Calculated properties

single Ru adatom at a type-A step edge (square microfacet) of Mg(0001) by r²SCAN+rVV10 (remark: this method missed its lab check on metal adatoms; the adatom is metastable, as it's lower once it enters or rearranges the surface) -> adsorption energy at the step's foot, from the free atom (negative if bound) -4.512 eV
a single Ta adatom at an A step (with a square microfacet) of Re(0001) by RPBE (remark: the same calculation in r2SCAN+rVV10 missed its lab check on metal adatoms) -> adsorption energy at the step's foot, from the free atom (negative if bound) -7.806 eV
Al/Al(111), single adatom at an A-type step with alternating Al and Bi edge atoms by RPBE (remark: the same calculation in r2SCAN+rVV10 missed its lab check on metal adatoms; the adatom is metastable, as it's lower once it enters or rearranges the surface; the added element's arrangement is assumed) -> adsorption energy at the step's foot, from the free atom (negative if bound) -2.850 eV
isolated Au adatom at the B-type step (triangular microfacet) on Ti(0001) by RPBE (remark: the same calculation in r2SCAN+rVV10 missed its lab check on metal adatoms) -> adsorption energy at the step's foot, from the free atom (negative if bound) -3.865 eV
single Cu adatom at a type-A step edge (square microfacet) of Zn(0001) by r²SCAN+rVV10 (remark: this method missed its lab check on metal adatoms; the adatom is metastable, as it's lower once it enters or rearranges the surface) -> adsorption energy at the step's foot, from the free atom (negative if bound) -3.581 eV
single Ni adatom at a type-A step edge (square microfacet) of Hf(0001) by DFT-PBEsol (remark: the same calculation in r2SCAN+rVV10 missed its lab check on metal adatoms) -> adsorption energy at the step's foot, from the free atom (negative if bound) -6.247 eV
isolated Cr adatom at the B-type step (triangular microfacet) on Pd(111) by RPBE (remark: the same calculation in r2SCAN+rVV10 missed its lab check on metal adatoms; the adatom is metastable, as it's lower once it enters or rearranges the surface; the slab's magnetism may be an artefact) -> adsorption energy at the step's foot, from the free atom (negative if bound) -3.313 eV
single Au adatom at a type-A step edge (square microfacet) of Zr(0001) by DFT-PBEsol (remark: the same calculation in r2SCAN+rVV10 missed its lab check on metal adatoms) -> adsorption energy at the step's foot, from the free atom (negative if bound) -5.174 eV
single Co adatom at a close-packed step of Nb(110) by RPBE (remark: the same calculation in r2SCAN+rVV10 missed its lab check on metal adatoms; functionals disagree on its spin; the slab's magnetism may be an artefact) -> adsorption energy at the step's foot, from the free atom (negative if bound) -4.356 eV
single Pt adatom at a type-A step edge (square microfacet) of Au(111) by DFT-PBEsol (remark: the same calculation in r2SCAN+rVV10 missed its lab check on metal adatoms) -> adsorption energy at the step's foot, from the free atom (negative if bound) -5.407 eV
isolated W adatom at the B-type step (triangular microfacet) on Ag(111) by r²SCAN+rVV10 (remark: this method missed its lab check on metal adatoms; the adatom is metastable, as it's lower once it enters or rearranges the surface) -> adsorption energy at the step's foot, from the free atom (negative if bound) -3.277 eV
single Bi adatom at a type-A step edge (square microfacet) of Ni(111) by r²SCAN+rVV10 (remark: this method missed its lab check on metal adatoms) -> adsorption energy at the step's foot, from the free atom (negative if bound) -4.471 eV